Simulation summary

With r2SCAN+rVV10//rev-vdW-DF2, we obtain for CH$_{3}$CH$_{2}$OH(ads) → CH$_{3}$CHOH(ads) + H(ads) on Rh(111) with 1.3 nm⁻² of preadsorbed hexafluoroacetylacetonate (1.57 nm² cell, hfac: hexafluoroacetylacetonate) (remark: the same calculation in rev-vdW-DF2 missed its lab check on clean surfaces' barriers; the slab's lower magnetic state isn't used) an activation barrier from the adsorbed reactant of 0.81 eV and a reverse activation barrier from the separately adsorbed products of 0.83 eV. Calculations on the reaction RuO(cymene)* → Ru(cymene)* + O* on Ru(10-15) precovered with 8.9 O per nm² (1.69 nm² cell, cymene: p-cymene) with rev-vdW-DF2 (remark: this method missed its lab check on clean surfaces' barriers; the layer rearranges into a higher form than its reference, and a lower one may exist; the layer has a lower arrangement that the search missed; the search may have missed a lower arrangement of the layer) yield an activation barrier from the adsorbed reactant of 0.22 eV. With RPBE//rev-vdW-DF2, we obtain for the reaction MoH2(EtCp)2* → MoH2(cyclo[C(CHCH3)CHCHCHCH])(EtCp)* + H* on Mo(110) precovered with 1.7 (EtCp) per nm² (surface cell area 1.75 nm²) (remark: an adsorbate's ring lies on the surface, and has nearly left its metal) an activation barrier from the adsorbed reactant of 1.14 eV. Calculations on IrCl(CO)$_{3}$* → Ir(CO)$_{3}$* + Cl* on Ir(111) already carrying 5.8 × 10¹⁴ NH/cm² (surface cell area 1.03 nm²) with optB88-vdW//rev-vdW-DF2 (remark: the same calculation in rev-vdW-DF2 missed its lab check on clean surfaces' barriers; a bond is so stretched that an adsorbate may be little more than its pieces; the layer rearranges into a higher form than its reference, and a lower one may exist; the saddle has no imaginary mode on a rigid slab) yield an activation barrier from the adsorbed reactant of 0.39 eV.